Simulation summary

r2SCAN-D4//ωB97X-D3(BJ) predicts that the gas-phase ligand exchange Ti(N(CH3)2)4 + SiH(CH3)3 → TiH(N(CH3)2)3 + Si(CH3)3(N(CH3)2) (remark: not checked against measurements) has an enthalpy change from reactants to products at 298 K of 46.7 kJ/mol.

r2SCAN with a full core hole gives a hydroxyl's O at interstitial H (charge +1) in amorphous indium gallium zinc oxide with an atomic ratio of In:Ga:Zn = 4:1:1 (remark: such values missed their lab check; a learned potential made the glass; some sites aren't minima in HSE06; some sites include a lasting rearrangement of the glass) a ΔE_onset (O K-edge XAS, same atom with defect minus without, max over 30 sites) of 2.31 eV, a standard deviation (1σ) of the O K-edge absorption onset shift over 30 sites of 0.34 eV, an edge-onset shift of the O K-edge X-ray absorption, same atom with versus without the defect, mean over 4 sites bonded to 2 In of 1.94 eV, an O K-edge XAS onset shift vs. the same atom without the defect (mean of the 4 sites with 2 In and 1 Ga nearest neighbors) of 1.94 eV, an O K-edge XAS onset shift vs. the same atom without the defect (mean of the 6 sites with 2 In and 1 Zn nearest neighbors) of 1.81 eV and an edge-onset shift of the O K-edge X-ray absorption, same atom with versus without the defect, mean over 11 sites bonded to 3 In of 1.91 eV.

LAK on r2SCAN geometries gives an O atom (bonded to 1 Ga and 2 Zn; 3.29 Å from the defect) at interstitial H (charge +1; as a hydroxyl; nearest metals Zn at 2.5 Å, Zn at 2.5 Å, Ga at 2.7 Å, Zn at 2.9 Å and Zn at 3.3 Å) in amorphous gallium zinc oxide with an atomic Ga:Zn ratio of 1:5 (remark: such values missed their lab check; a learned potential made the glass) a C_Q (e²qQ/h) of ¹⁷O of 5.05 MHz.

ωB97M-V/SMD//B3LYP-D4 with 12 explicit outer waters gives [Ni(NH3)5(H2O)]³⁺ in aqueous solution (octahedral, spin multiplicity 2) a combined IAO charge of all outer-sphere H2O molecules of 0.43 e.

r2SCAN ΔSCF on r2SCAN+rVV10 geometries gives an O atom (in C2CoNO3; bonded to C; one of 2 alike) of the adsorbed product of the step Co(CO)3(NO) → Co(CO)2(NO)* + CO on hydroxylated (-111) surface of monoclinic HfO2 with 2.3 terminal and 2.3 bridging OH groups per nm² (adsorbed at a surface density of 0.76 × 10¹⁴ per cm²) (remark: its lab check passed, but had no case like this; the product may have lower forms) an O 1s initial-state shift vs. the substrate line of 2.22 eV.

DD-RSH-CAM gives Pd on In's site in InAl3As4 in P-43m (an ordered alloy) a distance between Pd and its nearest neighbor As in the +1 charge state of 2.44 Å, a palladium displacement from the lattice site in the +1 charge state of 0.15 Å, a distance between Pd and its nearest neighbor As in the -1 charge state of 2.47 Å, a palladium displacement from the lattice site in the -1 charge state of 0.17 Å, a distance between Pd and its nearest neighbor As in the -2 charge state of 2.48 Å and a palladium displacement from the lattice site in the -2 charge state of 0.01 Å.

HSE06 ΔSCF gives an O atom (bonded to 1 Zn at 2.06 Å and 3 In at 2.12 to 2.18 Å; 5.3 Å from the defect's centre; 4.7 Å into the amorphous InGaZnO4 from the other interface) at an O vacancy (charge +2; 6.3 Å into the amorphous InGaZnO4 from the interface) in a stack of bilayer of a-HfO2 on top of a-InGaZnO4 (remark: atoms' shifts narrowly missed their lab check; one small model of the interface; includes a wider rearrangement of the stack; atoms move off their sites) an O 1s binding energy shift with respect to the same atom without the defect of 1.10 eV.

r2SCAN on HSE06 geometries predicts that the complex formed by Zn substituting for In and F substituting for O (ZnIn–FO) in bixbyite indium oxide (charge +1, spin 1/2, on the In site with 6 O at a mean 2.19 Å, about C1 symmetry, nucleus: O with 1 Zn at 2.06 Å and 3 In at 2.22 to 2.38 Å, with the most spin) (remark: in a test radical the isotropic part was over 25% off the all-electron value) has an isotropic ¹⁷O hyperfine constant A_iso of -61.8 MHz and an A_dip(¹⁷O) (A∥ = A_iso + 2A_dip) of -58.6 MHz.

PW6B95-D3(BJ)//ωB97X-D3(BJ) gives the gas-phase oxidative addition IrCp(CO) + Cl2 → IrCpCl2(CO) (remark: the same calculation in ωB97M-V missed its lab check on transition metals' reaction enthalpies; strong spin-orbit coupling is left out) an enthalpy change from reactants to products at 298 K of -394.4 kJ/mol.

rev-vdW-DF2 gives MoO2Br2 on the (321) surface of molybdenum precovered with 7.2 CO species per nm² (simulation cell of 1.11 nm² in the surface plane) (remark: this method missed its lab check on clean surfaces; the layer rearranges into a higher form than its reference, and a lower one may exist; it may split as it lands; an adsorbed state may be short-lived) an E_ads − E_ads(clean surface), positive if weaker of 1.93 eV.

r2SCAN gives the complex formed by Te on a lattice site and Sb on a lattice site (TeSi–SbSi) in diamond cubic silicon in Fd-3m, no. 227 (lowest-energy configuration for each charge state) (remark: the pair may not be bound) a lowest principal elastic dipole moment at charge +2 and EF = Ev (positive sign: defect expands the lattice) of 14.2 eV, a middle eigenvalue of the elastic dipole tensor, charge state +2, EF at the valence band maximum (positive for lattice expansion) of 14.2 eV and a largest principal value of the elastic dipole tensor in charge state +2 with the Fermi level at the VBM (positive for lattice expansion) of 18.7 eV.

r2SCAN predicts that the complex formed by Si substituting for Ge and Si substituting for Ge (SiGe–SiGe) in rutile germanium dioxide in P4_2/mnm, no. 136 (charge 0, atom: Si with 6 O at 1.79 to 1.88 Å, part of the defect) has a Si Bader charge q (ground state) of 3.25 e.